Q: What does AM05 give for Sc3AsS2 (C2/m)?
A: The DOS near EF (about ±0.4 eV) is 0.454 states/eV per atom.

Task: estimate the r²SCAN result for GaIn3Co8Fe4 (Pm-3m, #221).
Answer: DOS near EF (about ±0.4 eV) 0.619 states/eV per atom, electron spin polarization in an energy window around EF -40.17 %, largest local magnetic moment (spin contribution) 3.079 Bohr magnetons and mixing enthalpy with respect to Fm-3m FeCo2Ga and Fm-3m FeCo2In 7.112 meV/atom

Task: estimate the HSE06 result for neutral V_Al (5-fold site) in Al3GaZn4La2 (P-4m2, #115) (30-atom cell).
Answer: DOS near EF (about ±0.4 eV) 0.316 states/eV per atom

Task: estimate the MS0 result for O_N (site 3 of 6) in W2TaN3 (P3m1, #156) (1 in 24).
Answer: DOS near EF (about ±0.4 eV) 0.589 states/eV per atom

Task: estimate the r²SCAN result for Br_Te in USbTe (P4/nmm, #129) (1 in 8).
Answer: DOS near EF (about ±0.4 eV) 0.795 states/eV per atom, electron spin polarization in an energy window around EF 75.17 %, total spin magnetic moment of the cell 21.96 Bohr magnetons and largest local magnetic moment (spin contribution) 2.579 Bohr magnetons

Q: What does LDA+SOC give for Ge_C in disilicon carbide (I4_1/amd, #141) (1 in 10)?
A: The DOS near EF (about ±0.4 eV) is 0.173 states/eV per atom.

Task: estimate the r²SCAN+rVV10 result for Se_As (site 3 of 5) in Mo4P3As5 (Cm, #8) (1 in 15).
Answer: DOS near EF (about ±0.4 eV) 0.343 states/eV per atom

Q: What does PBEsol give for Pd_Rh in AlCuRhSc (F-43m, #216) (1 in 8)?
A: The DOS near EF (about ±0.4 eV) is 0.534 states/eV per atom.

Q: What does r²SCAN give for RhRuBaP2 (I-4m2, #119)?
A: The DOS near EF (about ±0.4 eV) is 0.359 states/eV per atom.

Task: estimate the HSE06 result for Sn2Ge5C (Pm, #6).
Answer: DOS near EF (about ±0.4 eV) 0.086 states/eV per atom

Q: What does PBEsol give for MoTi3N4 (C2/m, #12)?
A: The DOS near EF (about ±0.4 eV) is 0.479 states/eV per atom.

Task: estimate the PBEsol result for Ir3Rh3TiAl (Fmmm).
Answer: DOS near EF (about ±0.4 eV) 0.818 states/eV per atom, modulus of rigidity (Hill average) 132.6 GPa, polycrystalline Young's modulus (Hill) 343.9 GPa, maximum phonon frequency at Γ (simulation cell) 296.0 cm⁻¹, mixing enthalpy with respect to Pmmm Ir3Rh3Al2 and Pmmm Ir3Rh3Ti2 -11.19 meV/atom and Hill-averaged Poisson ratio 0.297

Task: estimate the r²SCAN result for Hf_Ta in Pd6MnTa (P4/mmm, #123) (1 in 4).
Answer: DOS near EF (about ±0.4 eV) 0.498 states/eV per atom, electron spin polarization in an energy window around EF 7.25 %, total spin magnetic moment of the cell 18.15 Bohr magnetons and largest local magnetic moment (spin contribution) 4.348 Bohr magnetons

Q: What does r²SCAN+SOC give for Hf substituting for Nb (site 1 of 2) in ZrNb2WN4 (P3m1) (1 in 8)?
A: The DOS near EF (about ±0.4 eV) is 0.305 states/eV per atom.

Q: What does PBEsol give for O_N (site 6 of 7) in VZrHf5N7 (R3m, #160) (4.76% O) (remark: doubtful)?
A: The DOS near EF (about ±0.4 eV) is 0.376 states/eV per atom, the electron spin polarization in an energy window around EF is 3.63 %, the total spin magnetic moment of the cell is 0.416 Bohr magnetons and the largest local magnetic moment (spin contribution) is 0.973 Bohr magnetons.

Q: What does r²SCAN+rVV10 give for Mo_Ru in Cu2RuTa (I4/mmm, #139) (1 in 9)?
A: The DOS near EF (about ±0.4 eV) is 0.414 states/eV per atom.